Relaxed structures from a DFT study of these cases:
- bulk polar (Pca21) Hf0.5Zr0.5O2; ordered alloy, stress-free
- bulk fcc Pt; stress-free
- a shorted capacitor of polar (Pca21) Hf0.5Zr0.5O2 (111) between Pt(111) electrodes; 6 cation planes thick, ordered alloy, fcc Pt strained to fit the film, abrupt single-domain model

They can include metastable forms, forms that only their symmetry keeps from distorting, and reference structures, such as a clean host or a free molecule. Many lattices were held, and may come from another functional. Learned potentials proposed many of the starting structures, and made any amorphous part.

A periodic stack of film and electrode (12 Hf, 47 O, 35 Pt and 12 Zr atoms), relaxed in r2SCAN+rVV10 with its third lattice vector free:
106
Lattice="-3.4862 6.227 0 -7.2698 0 0 -2.6912 -2.5735 29.9621" pbc="T T T"
Zr -5.687 2.983 0.042
Hf -2.215 2.979 0.037
O -3.961 1.804 0.545
O -9.184 5.083 0.613
O -7.574 2.692 0.843
O -0.959 0.035 1.675
O -5.218 3.413 2.037
O -3.768 -0.161 2.125
O -2.398 3.032 2.166
O -5.958 0.935 2.686
Hf -4.001 1.812 2.764
Zr -7.741 1.907 2.806
Zr -9.148 5.079 2.848
Hf -5.634 5.135 3.032
O -7.475 3.899 3.435
O -2.149 1.026 3.74
O -3.676 4.83 3.83
O -4.543 2.262 4.642
O -8.584 5.617 4.881
O -7.281 1.919 5.01
O -5.833 5.115 5.133
O -9.437 3.064 5.669
Hf -7.507 3.938 5.662
Zr -3.972 4.001 5.777
Zr -1.876 0.959 5.87
Hf -5.637 1.021 5.977
O -7.432 -0.212 6.398
O -5.701 3.128 6.707
O -3.687 0.761 6.786
O -8.059 4.418 7.558
O -8.554 1.52 7.853
O -3.513 4.023 7.961
O -5.828 1 8.104
Hf -7.499 -0.182 8.624
O -5.654 5.202 8.568
Zr -3.979 -0.115 8.734
Zr -5.369 3.078 8.81
Hf -9.122 3.152 8.918
O -3.639 1.903 9.347
O -7.175 2.916 9.743
O -9.198 5.237 9.671
O -8.078 0.323 10.51
O -4.745 3.677 10.758
O -3.508 -0.11 10.906
O -9.302 3.121 11.058
O -5.657 1.084 11.522
Hf -3.713 1.94 11.543
Zr -7.481 1.994 11.67
Zr -8.84 5.179 11.77
Hf -1.834 -0.97 11.9
O -7.08 4.013 12.33
O -9.233 1.134 12.641
O -10.641 5.087 12.704
O -4.388 2.582 13.331
O -4.633 -0.4 13.694
O -7.056 2.006 13.825
O -2.006 -0.953 14.068
O -9.097 3.323 14.391
Hf -7.2 4.069 14.508
Zr -8.792 1.071 14.729
Hf -5.349 1.166 14.703
Zr -10.966 4.077 14.676
O -6.979 -0.083 15.196
O -3.432 1.442 15.418
O -5.517 3.175 15.473
Pt -4.218 -1.402 17.213
Pt -8.9 -0.5 17.436
Pt -6.292 0.318 17.399
Pt -8.271 2.18 17.351
Pt -3.606 1.285 17.489
Pt -5.679 3.078 17.527
Pt -10.305 3.953 17.461
Pt -5.246 -0.508 19.821
Pt -7.279 1.259 19.835
Pt -4.648 2.153 19.836
Pt -7.859 -1.402 19.895
Pt -9.902 0.376 19.881
Pt -9.299 3.049 19.883
Pt -6.712 3.934 19.856
Pt -4.266 -1.439 22.222
Pt -8.921 -0.549 22.247
Pt -8.308 2.106 22.218
Pt -5.702 3.005 22.228
Pt -6.288 0.338 22.258
Pt -10.938 1.224 22.256
Pt -10.364 3.897 22.27
Pt -7.947 -1.508 24.625
Pt -5.324 -0.622 24.63
Pt -7.36 1.166 24.598
Pt -4.718 2.035 24.582
Pt -9.404 2.928 24.591
Pt -6.807 3.842 24.623
Pt -9.967 0.253 24.712
Pt -5.898 2.74 26.938
Pt -4.455 -1.647 27.03
Pt -6.497 0.102 27.018
Pt -8.526 1.876 26.996
Pt -10.563 3.62 27.044
Pt -9.105 -0.795 27.073
Pt -11.161 1.013 27.28
O -4.612 -1.467 29.163
O -8.852 -1.515 29.284
O -6.574 1.44 29.469
Hf -6.652 3.424 29.726
Zr -10.363 3.605 29.729
O -8.824 2.366 29.75

A periodic stack of film and electrode (12 Hf, 47 O, 35 Pt and 12 Zr atoms), relaxed in r2SCAN+rVV10 with its third lattice vector free:
106
Lattice="-3.4862 6.227 0 -7.2698 0 0 -2.5179 -3.228 29.9332" pbc="T T T"
Hf -2.13 2.702 0.116
O -3.828 1.504 0.51
O -9.269 4.753 0.693
O -7.463 2.6 0.892
O -0.959 -0.155 1.648
O -5.051 3.187 1.955
O -7.223 5.751 2.074
O -2.309 2.721 2.217
O -5.893 0.657 2.699
Hf -3.948 1.518 2.743
Zr -7.679 1.619 2.811
Zr -9.075 4.783 2.892
Hf -5.566 4.856 3.015
O -7.365 3.618 3.446
O -2.118 0.722 3.739
O -3.62 4.586 3.818
O -4.494 2.004 4.614
O -8.5 5.341 4.881
O -7.226 1.627 5
O -5.76 4.832 5.135
O -9.371 2.792 5.634
Hf -7.428 3.65 5.664
Zr -3.909 3.722 5.773
Zr -1.813 0.675 5.863
Hf -5.572 0.745 5.972
O -7.356 -0.492 6.389
O -5.638 2.841 6.699
O -3.624 0.499 6.774
O -7.994 4.143 7.548
O -8.481 1.247 7.837
O -3.446 3.74 7.947
O -5.759 0.721 8.098
O -5.586 4.925 8.545
Hf -7.43 -0.461 8.617
Zr -3.912 -0.393 8.729
Zr -5.3 2.799 8.809
Hf -9.054 2.874 8.913
O -3.566 1.624 9.337
O -7.106 2.641 9.732
O -9.132 4.956 9.661
O -8.012 0.049 10.496
O -4.671 3.403 10.741
O -3.437 -0.392 10.891
O -9.23 2.841 11.05
O -5.586 0.807 11.502
Hf -3.642 1.66 11.537
Zr -7.41 1.716 11.665
Zr -8.767 4.9 11.765
Hf -1.762 -1.248 11.894
O -7.005 3.733 12.319
O -9.163 0.852 12.631
O -10.57 4.811 12.687
O -4.322 2.309 13.315
O -4.555 -0.673 13.677
O -6.984 1.725 13.815
O -1.934 -1.232 14.059
O -9.023 3.05 14.37
Hf -7.127 3.79 14.501
Zr -8.72 0.792 14.722
Hf -5.278 0.885 14.7
Zr -10.893 3.798 14.67
O -6.906 -0.367 15.174
O -3.36 1.182 15.401
O -5.442 2.892 15.46
Pt -4.144 -1.672 17.198
Pt -8.191 1.904 17.338
Pt -8.814 -0.775 17.41
Pt -6.213 0.049 17.41
Pt -3.518 1.002 17.477
Pt -5.615 2.815 17.515
Pt -10.227 3.679 17.455
Pt -5.179 -0.81 19.838
Pt -7.219 0.962 19.842
Pt -4.59 1.857 19.837
Pt -6.639 3.632 19.83
Pt -7.789 -1.7 19.884
Pt -9.842 0.081 19.85
Pt -9.231 2.75 19.872
Pt -4.193 -1.717 22.22
Pt -8.833 -0.841 22.218
Pt -10.864 0.943 22.212
Pt -8.218 1.811 22.228
Pt -5.626 2.724 22.204
Pt -6.203 0.042 22.294
Pt -10.271 3.599 22.265
Pt -3.17 -2.639 24.565
Pt -7.814 -1.765 24.62
Pt -9.853 0.021 24.618
Pt -7.234 0.914 24.622
Pt -4.589 1.783 24.58
Pt -9.276 2.682 24.608
Pt -5.191 -0.873 24.721
Pt -5.594 2.681 26.924
Pt -4.192 -1.802 27.025
Pt -8.837 -0.887 27.02
Pt -8.285 1.75 26.997
Pt -6.804 -2.691 27.109
Pt -6.195 0.011 27.06
Pt -10.869 0.882 27.286
O -4.073 -2.177 29.071
O -6.295 0.426 29.181
O -8.612 -2.506 29.558
O -8.494 1.55 29.637
Hf -6.443 2.454 29.681
Zr -10.241 2.598 29.768
Zr -8.138 -0.547 29.902
